Within LAK on r2SCAN geometries, an In atom (bonded to 5 O; 3.88 Å from the defect) at an O vacancy holding one H (charge +1; as H on metal; the missing O was bonded to 3 Ga; nearest metals Ga at 1.8 Å, Ga at 2.0 Å, Ga at 2.2 Å, Ga at 3.1 Å and Zn at 3.1 Å) in non-crystalline In–Ga–Zn oxide with [In]:[Ga]:[Zn] = 1:4:1 (remark: such values missed their lab check, which had only other elements; a learned potential made the glass) is found to have a ¹¹⁵In nuclear quadrupole coupling constant (C_Q) of -96 MHz. a shorted capacitor of polar (Pca21) HfO2 (001) between N-ended TaN(111) electrodes (8 cation planes thick, rock-salt TaN strained to fit the film, abrupt single-domain model, polarization counted from cubic fluorite) was studied in RPBE on r2SCAN+rVV10 geometries (remark: not checked against measurements; an electrode reconstructed), where its electric field across the film thickness (negative when opposing the polarisation) equals 8.4 MV/cm. Tricarbonyl(trimethylenemethane)ruthenium adsorbed on a full inhibitor layer of pivalic acid (bound by tBuCOOH → C5H9O2* + ½ H2; 3.4 per nm²), less one molecule per cell, on clean Cu(111) (1.48 nm² supercell) was studied in transition-state theory on r2SCAN+rVV10 (remark: not checked against measurements; the inhibitors move aside, over an unknown barrier; with estimated vibrations), where its Arrhenius E_a for molecular desorption at 250 °C equals 1.20 eV, its log10(ν_des / s⁻¹) for desorption of the intact molecule at 250 °C equals 17.6, its common logarithm of k_des in s⁻¹ for the molecularly adsorbed species leaving intact at 150 °C equals 3.3, its common logarithm of k_des in s⁻¹ for the molecularly adsorbed species leaving intact at 250 °C equals 6.1 and its common logarithm of k_des in s⁻¹ for the molecularly adsorbed species leaving intact at 350 °C equals 7.9. cyclic CH(SiCl3)CHCHCHCH adsorbed on Si-terminated TaSi2(10-12) was studied in rev-vdW-DF2, where its adsorption-induced change in zero-point energy equals 0.02 eV, its q_Bader(ads) equals -1.34 e, its work-function difference between the surface with and without the adsorbate, one adsorbate per 1.53 nm² equals -0.11 eV and its maximum harmonic vibrational wavenumber of the adsorbate equals 3114 cm⁻¹. Within optB88-vdW//rev-vdW-DF2, H loss from adsorbed MoO(OH)N to give MoO2N* and H* on β-Mo2N(001) with Mo/N termination (remark: this method puts whole depositions too far uphill) is found to have a Δ_rE for separately adsorbed species of -0.35 eV. Within HISS + transition-state theory with r2SCAN prefactors, a V_O filled by two H in amorphous Ga2O3 (site-averaged) (remark: a learned potential made the glass; not checked against measurements) is found to have a log10 hop frequency per second over the lowest barrier taking two H bonded to metals to one H bonded to a metal plus a hydroxyl, charge 0, 100 °C of -6.4, a log10 hop frequency per second over the lowest barrier taking two H bonded to metals to one H bonded to a metal plus a hydroxyl, charge 0, 250 °C of -0.8 and a log10 hop frequency per second over the lowest barrier taking two H bonded to metals to one H bonded to a metal plus a hydroxyl, charge 0, 400 °C of 2.4. the reaction CH2N* → HCN* + H* on Ru(0001) was studied in harmonic transition-state theory on r2SCAN+rVV10//rev-vdW-DF2 (remark: the same calculation in rev-vdW-DF2 missed its lab check on barriers), where its log10 of the forward rate coefficient in s⁻¹ at 200 °C equals 4.3, its log10 of the forward rate coefficient in s⁻¹ at 300 °C equals 5.9, its log10 of the forward rate coefficient in s⁻¹ at 400 °C equals 7.0 and its log10 of the reverse rate coefficient in s⁻¹ per surface site at 300 °C, for unit coverages of the reacting species equals 4.8. The reaction O-H* + HfCl4 → O-HfCl3* + HCl (first ligand exchange) on 4H-SiC(0001), with one OH on each top Si atom (0.98 nm² surface cell) was studied in transition-state theory on ωB97M-V//r2SCAN+rVV10 (remark: r2SCAN+rVV10 missed its lab check on barriers; on the hexagonally stacked one of this polytype's two terraces), where its log10(k/s⁻¹) from the adsorbed state at 100 °C equals 8.1, its log10(k/s⁻¹) from the adsorbed state at 200 °C equals 9.0, its log10(k/s⁻¹) from the adsorbed state at 300 °C equals 9.6 and its log10(k/s⁻¹) from the adsorbed state at 400 °C equals 10.1. Within DFT-HSE06, an N vacancy near the interface of Si3N4 on the polar faces of Al0.25Ga0.75N (3.3 Å into the Al0.25Ga0.75N from interface 2, the N face, (000-1), of Al0.25Ga0.75N against Si3N4, at a site bonded to 1 Al + 3 Ga) (remark: one site in one model; a metastable level; this method missed its lab check) is found to have an E_t − E_v (+1/0), a-Si3N4 of 2.81 eV, a depth of the (+1/0) defect level below the conduction band edge of amorphous Si3N4 of 1.63 eV, a thermodynamic charge transition level ε(0/-1) referenced to the Al0.25Ga0.75N valence band maximum of 2.55 eV, an E_CBM(Al0.25Ga0.75N) − ε(0/-1) of 1.17 eV, an E_t − E_v (0/-1), a-Si3N4 of 2.11 eV and a depth of the (0/-1) defect level below the conduction band edge of amorphous Si3N4 of 2.33 eV. The H_{i}-Ge_{Al} complex in wurtzite aluminum nitride (most stable configuration of each charge state) was studied in DFT-HSE06 (remark: not checked against measurements), where its hydrostatic strain-induced shift in formation energy for charge state q = 0 at ΔV/V = -1.5% equals 76 meV, its hydrostatic strain-induced shift in formation energy for charge state q = 0 at ΔV/V = +1.5% equals -74 meV, its ΔE_form (-2% biaxial strain, (001) plane, q = 0) equals 13 meV, its ΔE_form (+2% biaxial strain, (001) plane, q = 0) equals -20 meV, its strain-induced shift in formation energy for the lowest-energy defect orientation, uniaxial stress along [100], -1% strain, q = 0 equals 3 meV and its strain-induced shift in formation energy for the lowest-energy defect orientation, uniaxial stress along [100], +1% strain, q = 0 equals -5 meV. the aqueous cleavage of the Hf-O bond of Hf(OH)3-OY(OH)2(H2O) (a cluster model of doped or mixed HfO2) by HF with H3O⁺ (3 more waters included explicitly, 1 mol dm⁻³ etchant with its components already associated, metal first takes up the new ligand) was studied in PBE0-D3(BJ)/SMD//B3LYP-D4 (remark: this method missed its lab check; the change with temperature is unreliable; the metal has fewer neighbors than in many solids, so may react far more easily than its film; the metal may hold too few waters; ωB97M-V's barriers on metals are below measured ones; forms with a further bridge, which can be much lower, were left out), where its base-10 logarithm of the per-bond Eyring rate in s⁻¹ at 80 °C and a pre-associated etchant concentration of 1 mol L⁻¹ equals 7.2. An O atom (bonded to 1 In and 2 Zn; 3.90 Å from the defect) at interstitial H (charge +1; as a hydroxyl; nearest metals Zn at 2.5 Å, In at 2.7 Å, Zn at 2.8 Å, Ga at 3.0 Å and Zn at 3.0 Å) in non-crystalline In–Ga–Zn oxide with [In]:[Ga]:[Zn] = 1:3:2 was studied in DFT-r2SCAN (remark: not checked against measurements; a learned potential made the glass; without the cell's charged background, about 0.2 eV higher per unit of positive charge; with the core hole its sign may differ), where its initial-state contribution to the O 1s binding energy shift from the average over O atoms in the defect-free film equals -0.30 eV and its change in the atom's initial-state O 1s binding energy on introducing the defect equals 0.07 eV.